Simulation summary

GaInSc5N7 in No. 160 was studied in PET-OMat-S+D3(BJ) (machine-learned potential), where its lowest q = 0 optical phonon frequency ν_opt (minus sign if imaginary) equals 71.46 cm⁻¹, its directionally averaged lattice thermal conductivity κL at 300 K equals 8.490 W m-1 K-1, its lattice thermal conductivity κ⊥ (normal to c) at 300 K equals 10.38 W m-1 K-1, its lattice contribution to the c-axis thermal conductivity at 300 K equals 4.702 W m-1 K-1 and its average κL at 300 K (isotopically pure) equals 8.510 W m-1 K-1.
Within DFT-HSE06, Ga2Mo2LaC in No. 123 (in the LaMo2Si2C lattice) is found to have a lowest q = 0 optical phonon frequency ν_opt (minus sign if imaginary) of 139.1 cm⁻¹.